Cd6PtO8 (Fm-3m) by DFT (r2SCAN) → total magnetic moment per atom 0.00 μ_B/atom
ScNiCu (Pnma) by DFT (r2SCAN) → total magnetic moment per atom 0.00 μ_B/atom
Sc2SiTe (R-3m) by hybrid DFT (HSE06) → total magnetic moment per atom 0.00 μ_B/atom
SmMn4Al8 (I4/mmm) by DFT (r2SCAN) (remark: 4f moments left out) → total magnetic moment per atom 0.00 μ_B/atom
RhPb2 (I4/mcm) by DFT (r2SCAN) → total magnetic moment per atom 0.00 μ_B/atom
AuSbSe (Pca21) by r2SCAN+D4 → total magnetic moment per atom 0.00 μ_B/atom
VAl12 (Im-3) by DFT (r2SCAN) → total magnetic moment per atom 0.12 μ_B/atom
NdW6S8 (R-3) by r2SCAN+rVV10 (remark: 4f moments left out) → total magnetic moment per atom 0.00 μ_B/atom
MgPt2 (Fd-3m) by DFT (r2SCAN) → total magnetic moment per atom 0.00 μ_B/atom
Ba3Sc(CO3)F7 (Cmcm) by DFT (r2SCAN) → total magnetic moment per atom 0.00 μ_B/atom
MgFeTi(PO4)3 (R3c) by r2SCAN+U → total magnetic moment per atom 0.00 μ_B/atom
ZnSnNb2O8 (C2/c) by DFT (r2SCAN) → total magnetic moment per atom 0.00 μ_B/atom
RaMg2(AsO4)2 (R-3) by DFT (r2SCAN) → total magnetic moment per atom 0.00 μ_B/atom
Y3RhSi3 (C2/m) by DFT (r2SCAN) → total magnetic moment per atom 0.00 μ_B/atom
Y7Cu2Te2 (Imm2) by r2SCAN+rVV10 (remark: the magnetic order is undecided) → total magnetic moment per atom 0.00 μ_B/atom
CoNiSi (Pnma) by DFT (r2SCAN) (remark: the magnetic order is undecided) → total magnetic moment per atom 0.42 μ_B/atom